Simulation summary

Q: What does a mean-field microkinetic model on optB88-vdW//rev-vdW-DF2 (worse than guessing on published processes) give for thermal ALD of W on W(110) from W(CH3)6, then O2, then H2 (doses: 10 Pa for 2 s then 100 Pa for 10 s then 100 Pa for 10 s, with 5 s purges) (remark: this model missed its lab check; the model has no sink for the precursor's carbon, so any that stays limits growth; saturation is unsure, as dense layers rebuild the surface; self-limited growth)?
A: The net growth per cycle (GPC) of W at 300 °C is 1.9 atoms/nm² and the net growth per cycle (GPC) of W at 400 °C is 2.1 atoms/nm².